At the r2SCAN+U level, tetragonal strontium nickel molybdate (face: (0 0 1)) shows an overpotential for the oxygen evolution reaction (OER) of 0.95 V, a ΔG_O* − ΔG_OH* of 1.98 eV and an OH adsorption free energy of 2.18 eV.

At the r2SCAN level, the (100) surface plane of Y5Ga2Sb2 (space group Cmce) shows a γ_surf of 0.7 J m⁻².

At the r2SCAN level, Al7ZrTi8N16 (space group P-1) shows a V/N of 9 Å^3/atom.

At the r2SCAN+rVV10 level, the (0001) surface plane of Ca2Ga2Se2S3 (space group P-3m1) shows a γ_surf of 0.1 J m⁻².

At the r2SCAN level, Mg2HgCdS4 (space group I-42m) shows an enthalpy of formation of -1.1 eV per atom.

According to HSE06, InGaSnTe (space group Cc) has a computed electronic band gap of 0.5 eV.

At the r2SCAN+rVV10 level, La3Pd4In7 (space group C2/m) shows a mass density of 8.53 g cm⁻³, an energy relative to competing phases of 8 meV per atom, a cohesive energy of 4.26 eV per atom and a density of states at the Fermi energy of 0.51 per eV per atom.

According to HSE06, 6H-perovskite Ba3ZnSb2O9 has a min[E_CB2(k) − E_CB1(k)] for k near the CBM (HSE06, up to 5 eV) of 0.77 eV.

According to r2SCANh, La12Ag3InGe4S28 (space group P3) has a V/N of 24 Å^3/atom.

At the r2SCAN, against HSE06's band edges level, interstitial Ni in Cu6Zn3Sn3Se4S8 (space group Cm) shows a defect donor level below the conduction band edge of 0.45 eV and a trap depth of the deepest defect level, relative to the nearest band edge of 0.45 eV.

According to r2SCAN+rVV10, Sc4C2Cl5 (space group C2/m) has a bulk elastic modulus of 44 GPa.

At the r2SCAN level, Y2Pd4Ga3 (space group Cmce) shows a mass density of 8.42 g cm⁻³, an energy relative to competing phases of -1 meV per atom, a cohesive energy of 4.57 eV per atom and a density of states at the Fermi energy of 0.49 per eV per atom.

According to a constant relaxation time in r2SCAN with spin-orbit coupling, Ag2CdSnTeSe3 (space group Cm) (temperature: 300, doping: 20) has a CRTA Seebeck coefficient α at a p-type carrier density of 10²⁰ cm⁻³ and 300 K of 111 μV K⁻¹.

At the r2SCAN level, CrNi12Zn3 (space group P4/mmm) shows a V/N of 11 Å^3/atom.

At the r2SCAN level, the (0001) surface plane of Fe8Ga (space group R-3) shows a work function of 4.1 eV.

At the r2SCAN level, the (201) surface plane of Nb6InAl (space group Pm-3) shows a γ_surf of 2.1 J m⁻².